DFT results

r2SCAN predicts that the monoclinic Zn₃AuNi(010) surface [P2₁/m] (5.5 Å thick) has a ⟨dNN⟩ of 2.530 Å, a slab thickness between the outermost nuclei of 3.731 Å and a shortest interatomic distance d_min of 2.440 Å.
r2SCAN predicts that the cubic AlV₄Se₈(001) surface [F-43m] (5.0 Å thick) has a ⟨dNN⟩ of 2.383 Å, a slab thickness between the outermost nuclei of 2.984 Å and a shortest interatomic distance d_min of 2.360 Å.
PBEsol predicts that the (101) surface of Sr5Mg4Zn [P4/mmm] (8.0 Å film) has a ⟨dNN⟩ of 3.252 Å, a slab thickness between the outermost nuclei of 7.473 Å and a shortest interatomic distance d_min of 2.559 Å.
r2SCAN predicts that the trigonal ZrHfN(11-20) surface [P3m1] (14.5 Å thick) has a ⟨dNN⟩ of 2.197 Å, a slab thickness between the outermost nuclei of 13.01 Å and a shortest interatomic distance d_min of 2.066 Å.
HSE06 predicts that the (100) surface of HfO2 [Pmn21] (3.4 Å film) has a ⟨dNN⟩ of 1.965 Å, a slab thickness between the outermost nuclei of 1.959 Å and a shortest interatomic distance d_min of 1.945 Å.
PBEsol predicts that the half-Heusler PtLuSb(110) surface (6.8 Å thick) has a ⟨dNN⟩ of 2.729 Å, a slab thickness between the outermost nuclei of 4.891 Å and a shortest interatomic distance d_min of 2.662 Å.
r2SCAN gives the rhombohedral Sn₂MgAs₂(11-20) surface [R-3m] (8.1 Å thick) a ⟨dNN⟩ of 2.671 Å, a slab thickness between the outermost nuclei of 6.266 Å and a shortest interatomic distance d_min of 2.640 Å.
r2SCAN gives the (11-20) surface of Zr2GaC [R-3m] (6.6 Å film) a ⟨dNN⟩ of 2.346 Å, a slab thickness between the outermost nuclei of 4.926 Å and a shortest interatomic distance d_min of 2.169 Å.
PBEsol predicts that the monoclinic Cu₂SiTe₃(010) surface [Cc] (12.5 Å thick) has a ⟨dNN⟩ of 2.513 Å, a slab thickness between the outermost nuclei of 10.54 Å and a shortest interatomic distance d_min of 2.471 Å.
PBEsol gives the orthorhombic FeEuO₃(100) surface [Pnma] (10.7 Å thick) (remark: not the ground state) a ⟨dNN⟩ of 1.964 Å, a slab thickness between the outermost nuclei of 9.966 Å and a shortest interatomic distance d_min of 1.760 Å.
r2SCAN gives the (110) surface of Pd4AgO8 [C2/m] (10.4 Å film) a ⟨dNN⟩ of 1.993 Å, a slab thickness between the outermost nuclei of 9.305 Å and a shortest interatomic distance d_min of 1.904 Å.
r2SCAN gives the monoclinic TiSc₄O₄Se₄(100) surface [C2/m] (13.1 Å thick) a ⟨dNN⟩ of 2.222 Å, a slab thickness between the outermost nuclei of 11.91 Å and a shortest interatomic distance d_min of 1.860 Å.
r2SCAN predicts that the orthorhombic Ga₄Sr₃(100) surface [Immm] (8.6 Å thick) has a ⟨dNN⟩ of 2.833 Å, a slab thickness between the outermost nuclei of 6.654 Å and a shortest interatomic distance d_min of 2.431 Å.
rVV10 predicts that a sheet of monoclinic ordered VSnS₁.₅Se₂.₅ [Cm] (1L) has a ⟨dNN⟩ of 2.536 Å, a thickness between the outermost atoms of 3.384 Å, a lattice parameter along the a axis of 3.556 Å and a unit-cell edge length b of 12.72 Å.
HSE06+D3 predicts that a sheet of WMoS2Te2 [P2/m] (2 layers) has a ⟨dNN⟩ of 2.496 Å, a thickness between the outermost atoms of 10.27 Å and a mean spacing of neighbouring layers of 7.047 Å.
r2SCAN predicts that the (110) surface of V4Ru3Co [P4/mmm] (10.5 Å film) (remark: doubtful) has a ⟨dNN⟩ of 2.476 Å, a slab thickness between the outermost nuclei of 8.645 Å and a shortest interatomic distance d_min of 2.386 Å.
r2SCAN gives the (110) surface of RbKBrI [P4/mmm] (13.8 Å film) a ⟨dNN⟩ of 3.463 Å, a slab thickness between the outermost nuclei of 10.72 Å and a shortest interatomic distance d_min of 3.407 Å.
r2SCAN predicts that the monoclinic Ba₄SbI₅(010) surface [C2/m] (10.1 Å thick) has a ⟨dNN⟩ of 3.406 Å, a slab thickness between the outermost nuclei of 8.320 Å and a shortest interatomic distance d_min of 3.289 Å.
r2SCAN predicts that the trigonal BiSnAuNi(11-20) surface [P3m1] (8.4 Å thick) has a ⟨dNN⟩ of 2.603 Å, a slab thickness between the outermost nuclei of 6.603 Å and a shortest interatomic distance d_min of 2.533 Å.
HSE06 predicts that the (100) surface of B2NP [Pmn21] (10.0 Å film) has a ⟨dNN⟩ of 1.624 Å, a slab thickness between the outermost nuclei of 9.308 Å and a shortest interatomic distance d_min of 1.433 Å.
r2SCAN predicts that the (110) surface of SrSc4Ni5 [P4/mmm] (6.8 Å film) has a ⟨dNN⟩ of 2.637 Å, a slab thickness between the outermost nuclei of 5.897 Å and a shortest interatomic distance d_min of 2.461 Å.
r2SCAN gives the tetragonal In₃MgBa(100) surface [I-4m2] (7.2 Å thick) a ⟨dNN⟩ of 3.084 Å, a slab thickness between the outermost nuclei of 5.182 Å and a shortest interatomic distance d_min of 2.909 Å.
HSE06 predicts that the orthorhombic TlO₄Cl(010) surface (8.6 Å thick) has a ⟨dNN⟩ of 1.681 Å, a slab thickness between the outermost nuclei of 8.173 Å and a shortest interatomic distance d_min of 1.422 Å.
PBEsol gives a (100) film of Al₂Ag₄La (thickness: approx. 10 Å, indexing: ordered cell, substitution: Cu for outermost Ag) a ⟨dNN⟩ of 2.686 Å, a thickness between the outermost atoms of 9.045 Å and a shortest interatomic distance between a substituted site and the remainder of the film of 2.482 Å.
r2SCAN gives the rhombohedral AlZn₂AgLa₄(10-10) surface [R-3m] (7.6 Å thick) a ⟨dNN⟩ of 3.126 Å, a slab thickness between the outermost nuclei of 6.203 Å and a shortest interatomic distance d_min of 3.021 Å.
PBEsol gives the (110) surface of Hf4MnFe3 [P4/mmm] (11.0 Å film) a ⟨dNN⟩ of 2.630 Å, a slab thickness between the outermost nuclei of 8.872 Å and a shortest interatomic distance d_min of 2.549 Å.
r2SCAN gives the orthorhombic Mo₃GeSi₅(010) surface [Imm2] (9.6 Å thick) a ⟨dNN⟩ of 2.558 Å, a slab thickness between the outermost nuclei of 8.012 Å and a shortest interatomic distance d_min of 2.503 Å.
r2SCAN gives the hexagonal In₃NiPt₂La₃(10-10) surface [P-62m] (19.7 Å thick) a ⟨dNN⟩ of 2.883 Å, a slab thickness between the outermost nuclei of 18.37 Å and a shortest interatomic distance d_min of 2.679 Å.
r2SCAN gives the (110) surface of Y2Pt6Si [C2/m] (9.5 Å film) a ⟨dNN⟩ of 2.513 Å, a slab thickness between the outermost nuclei of 8.382 Å and a shortest interatomic distance d_min of 2.351 Å.
PBEsol gives the tetragonal Au₂SmSi₂(100) surface [I4/mmm] (6.4 Å thick) a ⟨dNN⟩ of 2.582 Å, a slab thickness between the outermost nuclei of 4.567 Å and a shortest interatomic distance d_min of 2.373 Å.
r2SCAN predicts that the trigonal InNbHfC(11-20) surface [P-3m1] (8.1 Å thick) has a ⟨dNN⟩ of 2.364 Å, a slab thickness between the outermost nuclei of 6.548 Å and a shortest interatomic distance d_min of 2.079 Å.
r²SCAN+D3(BJ) predicts that a sheet of monoclinic ordered HfS₀.₂Se₁.₈ [Cm] (1L) has a ⟨dNN⟩ of 2.636 Å, a thickness between the outermost atoms of 3.205 Å, a lattice parameter along the a axis of 3.749 Å and a unit-cell edge length b of 32.33 Å.